With rev-vdW-DF2//r2SCAN+rVV10, we obtain for the reaction C5H4N* + H2 → pyridine + H* at a full inhibitor layer of pyridine (bound by pyridine → C5H4N* + ½ H2; 4.7 per nm²) on pristine Cu(111) (1.48 nm² periodic slab model) (remark: r2SCAN+rVV10 missed its lab check on layers' densities and losses) a ΔETS (vs. separated reactants) of 0.84 eV, a largest on-path barrier, referenced to a local minimum along the path of 0.68 eV, an energy of the adsorbed products relative to the separated reactants of -0.66 eV, a reaction energy to the fully separated products, referenced to the separated reactants of -0.15 eV and an energy required to desorb the gaseous product of 0.51 eV.
With DFT (r2SCAN), we obtain for Sn at the coincidence interface of Cu(111) with C-terminated 3C-SiC(-1-1-1) (one solute atom per 0.72 nm², matched at 13:9 surface cells, rotated by 13.9°, SiC strained by -1.4% and -1.4%) (remark: not checked against measurements; an idealized interface, with no sites tried inside the SiC; includes a transfer of charge that parted faces wouldn't have) an E_seg^FS, solute from a bulk substitutional site in Cu to the SiC fracture surface (negative = binding) of -2.22 eV.
Calculations on the removal of one surface atom as AlI2(g) on Al(110) + 8.9 I/nm² (adsorbed on the bare surface) (in-plane supercell area: 0.90 nm2) with rev-vdW-DF2//r2SCAN+rVV10 (remark: not checked against measurements; a rebuilt layer, which a real surface needn't reach; an upper bound) yield a removal energy of the most easily removed site found, with surface species providing any ligands of 2.09 eV.
Calculations on an O atom (neighbours Zn at 2.02 Å (which has 3 O), Zn at 2.08 Å (3 O), In at 2.16 Å (5 O), In at 2.16 Å (5 O); 2.65 Å from the defect) at an O vacancy holding two H (charge +1; as two H on metals; the missing O was bonded to 1 In and 3 Zn; nearest metals Zn at 1.8 Å, In at 2.0 Å, Zn at 2.1 Å, Zn at 3.0 Å and Zn at 3.1 Å) in low-density a-InGaZnO4 model with ρ = 4.75 g·cm⁻³ with LAK on r2SCAN geometries (remark: a learned potential made the glass; the structure isn't a minimum in HSE06; this form is never the stable one in HSE06) yield an atomic s spin population ρs in the PAW sphere of 0.001 electrons and a p-electron spin moment of the atom within its PAW sphere of 0.027 electrons.
Calculations on a Si dangling bond (backed by two N and one O) with added F near the interface of Si4O5N2 on Si(001) (z = 4.1 Å into amorphous Si4O5N2, with z = 0 at interface 1) with hybrid DFT (HSE06) (remark: one site in one model) yield a total spin moment in charge state 0 of 0.00 μB, a nearest-neighbour distance of the F atom (F–Si), q = 0 of 1.597 angstrom and an IAO charge of the F atom, charge state 0 of -0.55 e.
Calculations on the reaction [C6H5N]H* + MoO2Cl2 → [C6H5N]MoO2Cl* + HCl at a full inhibitor layer of aniline (bound by aniline → C6H6N* + ½ H2; 2.6 per nm²) on pristine Mo(110) (1.54 nm² supercell, gas pressure 10 Pa) with transition-state theory on r2SCAN+rVV10 (remark: not checked against measurements; the adsorbed precursor is ionized, so this holds only at about one per cell; with estimated vibrations) yield a log10 of the net rate per site in s⁻¹ at 250 °C, for this reaction in the absence of competing ones of -6.1, a log10 of the net rate per site in s⁻¹ at 400 °C, for this reaction in the absence of competing ones of -5.0 and a log10 of the net rate per site in s⁻¹ at 550 °C, for this reaction in the absence of competing ones of -4.3.
With DFT (LDA), we obtain for Sn-doped polar orthorhombic ZrO2 (Pca2₁) with Sn on 25% of cation sites (fully relaxed, single Zr24Sn8O64 SQS) (remark: not checked against measurements) a cell length a of 5.233 angstrom, a b of 5.005 angstrom and a c-axis lattice constant of 5.041 angstrom.
With r2SCAN+rVV10, we obtain for polar orthorhombic (Pca21) Hf0.5Zr0.5O2 with La on 3.12% of the cation sites and Ta on 3.12% of the cation sites (stress-free, one quasi-random Hf15Zr15LaTaO64 cell) a ⟨Z*⟩ of La of 4.34 e, a ⟨Z*⟩ of Hf of 5.26 e, a ⟨Z*⟩ of Zr of 5.33 e, a ⟨Z*⟩ of Ta of 6.23 e and a ⟨Z*⟩ of O of -2.65 e.